crystal  symmetry  case  theory  remark  result
Ga2InN3  P3m1  Vac_{N}× (site 3 of 6), 36-site supercell, all Δμ = 0 relative to the elemental phases  PBE+D3  doubtful: it includes the strain energy of another functional's geometry  formation enthalpy 1.24 eV
AuCuSn2  Imm2  -  PET-OMat-S (machine-learned potential)  -  K_0 75 GPa
IrCo  R-3m  (11-20) surface, 6.5 Å film  MACE-MPA-0 (machine-learned potential)  -  surface energy 2.53 J/m2
Ge2Sb2Te5 (GST225)  Cm  (010) surface, 12.0 Å thick film  LDA  -  valence band maximum below the vacuum level 4.79 eV
Ga4AlAs5  Cm  (010) surface, 6.1 Å film  PBE0@PBE  -  valence band maximum below the vacuum level 5.84 eV
Cu2ZnSnS4 (copper zinc tin sulphide)  I-42m  Vac_{Cu}×, 32-atom simulation cell  PBEsol+D3(BJ)  -  computed widest band gap in the vicinity of the Fermi level 0.277 eV; computed energy gap between occupied and unoccupied states 0.000 eV
Cr2AgRb2KO8  P-3m1  -  PBE+U  doubtful  hole effective mass (harmonic mean over directions) 5.345 mₑ
(111)-oriented face-centered cubic aluminium surface  -  21.0 Å thick film  r²SCAN  -  D(E) averaged from about 0.2 eV below to about 0.2 eV above E_F 0.344 states/eV per atom